lithium niobite (LiNbO2), (11-20) face, against: water by r2SCAN+rVV10 => semilocal ionisation energy 3.37 eV, semilocal electron affinity 1.52 eV
RhGa5 (I4/mcm), (001) surface by r²SCAN => surface energy 0.91 J/m2
Ag4HgSi2S7 (Cc) by r²SCAN => density 4.97 g/cm³, energy above competing phases 3 meV/atom, cohesive energy 3.44 eV/atom
RaTi2O5 (Pnma) by HSE => formation energy -3.20 eV/atom
AgBiPtS2(100) surface (Cmc2_1) by r²SCAN => surface energy 0.43 J/m2
Ge4SiSe6 (Cc), Hg atom occupying a Si lattice site (Hg_Si) by r2SCAN+rVV10, against HSE06's band edges => defect's acceptor level, above the valence-band top 0.51 eV, defect's deepest level, from the nearer band edge 0.51 eV, peak of the defect's emission 0.40 eV, defect's classical barrier to capture 0.08 eV
CaAl2O4 (P2_1/m) by HSE06 with spin-orbit coupling => calculated band gap 6.91 eV
CdIn16Ge7Te32 (I-4), (100) surface by GGA-PBEsol (remark: perhaps lowered by a distortion) => surface energy 0.29 J/m2
Nd3Pd5Sn5(100) surface (C2/m) by RPBE => adsorption energy of H by RPBE 0.00 eV, adsorption energy of OH by RPBE -1.20 eV, adsorption energy of H less that of OH by RPBE 1.20 eV
alpha-Al2O3(0001) surface by r²SCAN => surface energy 1.88 J/m2 [experiment: Al2O3 (R-3c): mean surface energy = 1 J/m² (from equilibrium with liquid nickel, sessile drop)]
In3AsS3 (Cm), neutral S vacancy by r²SCAN => change of the net moment by a vacancy 0.00 μB
Fe8Co (R-3) by r²SCAN => calculated band gap 0.00 eV
InMoO4 (Cmmm) by r2SCAN+U => density 6.31 g/cm³, energy above competing phases 8 meV/atom
ZrTi5N6 (C2/m) by r²SCAN => shear modulus 182 GPa, Young's modulus 450 GPa
AgCdGaSe3 (I-42d) by HSE => calculated least direct gap 1.26 eV, calculated band gap with spin-orbit coupling 1.20 eV, density 5.53 g/cm³, energy above competing phases 9 meV/atom
pyroxene CaCoGe2O6 by r2SCAN+U => magnetic moment 0.00 μB/atom
orthorhombic MgSiN2 by r2SCAN+rVV10 => volume 10.6 Å³/atom
Sc3IrO(110) surface (Cmcm) by r²SCAN => work function 3.33 eV
MnP-type PtSi(011) surface by r²SCAN (remark: on (011), next to Si) => energy of H2S's fragments side by side in r2SCAN -2.13 eV
Y3AgGa3(001) surface (C2/m) by r²SCAN => surface energy 1.20 J/m2
Tb2Pt6Ga (C2/m) by r²SCAN => volume 18.1 Å³/atom
Sc3CrO6 (R-3) by HSE => calculated least direct gap 5.04 eV, density 4.16 g/cm³, energy above competing phases -10 meV/atom
Ca2Pt8P (Amm2), (151) surface by r²SCAN => surface energy 1.45 J/m2
TmYPd (Pnma), (001) surface by r²SCAN (remark: on (001), next to Tm and Y) => barrier to splitting adsorbed CH4 in r2SCAN 0.83 eV, barrier to splitting gaseous CH4 in r2SCAN 0.645 eV, transition-state energy for splitting CH4 in r2SCAN 0.64 eV